Formula  Space group  Case  Method  Theoretical E$_{g}$ [eV]  experiment
Ba2SrIn2As2P2  Cm  -  r2SCAN  0.67  -
CuAgAl$_{2}$Se$_{4}$  I$\bar{4}$  -  DD-PBE0  1.96  -
AlSb$_{3}$S$_{2}$Se$_{4}$  Cm  -  r2SCAN  1.47  -
NiAs-type MgTe  P63/mmc  +1.5% biaxial strain in the (0001) plane  GW (G0W0@r2SCAN)  1.79  unstrained MgTe (zincblende, F-43m): band gap = 3.4 eV (direct, low temperature)